{"formula": "Ba2Pt6SiSb", "sg": "C2/m", "case": "121Sb Mössbauer spectrum", "xc": "r²SCAN", "isomer shift against InSb (Sb) [mm/s]": 2.69, "quadrupole coupling (Sb) [mm/s]": -2.35, "field gradient Vzz (Sb) [×10²¹ V/m²]": 5.36, "field gradient's asymmetry (Sb)": 0.51}
{"formula": "Tl5SbS6", "sg": "C2/m", "case": "Mössbauer signal from 121Sb nuclei", "xc": "r²SCAN+rVV10", "isomer shift against InSb (Sb) [mm/s]": -8.40, "quadrupole coupling (Sb) [mm/s]": -0.72, "field gradient Vzz (Sb) [×10²¹ V/m²]": 1.64, "field gradient's asymmetry (Sb)": 0.32}
{"formula": "Tl5SbSe4", "sg": "C2/m", "case": "Mössbauer signal from 121Sb nuclei", "xc": "r²SCAN+rVV10", "isomer shift against InSb (Sb) [mm/s]": -7.80, "quadrupole coupling (Sb) [mm/s]": 0.54, "field gradient Vzz (Sb) [×10²¹ V/m²]": -1.23, "field gradient's asymmetry (Sb)": 0.50}
{"formula": "ZnSb2F8", "sg": "C2/m", "case": "Mössbauer signal from 121Sb nuclei", "xc": "r²SCAN+rVV10", "isomer shift against InSb (Sb) [mm/s]": -7.62, "quadrupole coupling (Sb) [mm/s]": 13.08, "field gradient Vzz (Sb) [×10²¹ V/m²]": -29.8, "field gradient's asymmetry (Sb)": 0.16}
{"formula": "TiZnSb", "sg": "P4/nmm", "case": "121Sb Mössbauer spectrum", "xc": "r²SCAN", "isomer shift against InSb (Sb) [mm/s]": 0.80, "quadrupole coupling (Sb) [mm/s]": 4.77, "field gradient Vzz (Sb) [×10²¹ V/m²]": -10.9, "field gradient's asymmetry (Sb)": 0.00}
{"formula": "Ca4Sb2S", "sg": "I4/mmm", "case": "121Sb Mössbauer spectrum", "xc": "r²SCAN+rVV10", "isomer shift against InSb (Sb) [mm/s]": 1.42, "quadrupole coupling (Sb) [mm/s]": 5.08, "field gradient Vzz (Sb) [×10²¹ V/m²]": -11.6, "field gradient's asymmetry (Sb)": 0.00}
{"formula": "RhSbO4", "sg": "Cmmm", "case": "Mössbauer signal from 121Sb nuclei", "xc": "r²SCAN", "isomer shift against InSb (Sb) [mm/s]": 7.05, "quadrupole coupling (Sb) [mm/s]": 4.92, "field gradient Vzz (Sb) [×10²¹ V/m²]": -11.2, "field gradient's asymmetry (Sb)": 0.89}
{"formula": "SbAs2P", "sg": "R3m", "case": "Mössbauer signal from 121Sb nuclei", "xc": "r²SCAN+rVV10", "isomer shift against InSb (Sb) [mm/s]": -2.92, "quadrupole coupling (Sb) [mm/s]": 5.12, "field gradient Vzz (Sb) [×10²¹ V/m²]": -11.7, "field gradient's asymmetry (Sb)": 0.00}
{"formula": "Sc5Al2Sb", "sg": "I4/mcm", "case": "Mössbauer signal from 121Sb nuclei", "xc": "r²SCAN", "isomer shift against InSb (Sb) [mm/s]": 1.78, "quadrupole coupling (Sb) [mm/s]": 3.87, "field gradient Vzz (Sb) [×10²¹ V/m²]": -8.82, "field gradient's asymmetry (Sb)": 0.00}
{"formula": "CaSbO2At", "sg": "Cmcm", "case": "Mössbauer signal from 121Sb nuclei", "xc": "r²SCAN", "isomer shift against InSb (Sb) [mm/s]": -4.79, "quadrupole coupling (Sb) [mm/s]": 10.10, "field gradient Vzz (Sb) [×10²¹ V/m²]": -23.0, "field gradient's asymmetry (Sb)": 0.16}
{"formula": "Pd6GeSb2", "sg": "P-62m", "case": "Mössbauer signal from 121Sb nuclei", "xc": "r²SCAN", "isomer shift against InSb (Sb) [mm/s]": 0.66, "quadrupole coupling (Sb) [mm/s]": -5.56, "field gradient Vzz (Sb) [×10²¹ V/m²]": 12.7, "field gradient's asymmetry (Sb)": 0.00}
{"formula": "LaZnSbO", "sg": "P4/nmm", "case": "Mössbauer signal from 121Sb nuclei", "xc": "r²SCAN", "isomer shift against InSb (Sb) [mm/s]": 0.89, "quadrupole coupling (Sb) [mm/s]": -1.04, "field gradient Vzz (Sb) [×10²¹ V/m²]": 2.38, "field gradient's asymmetry (Sb)": 0.00}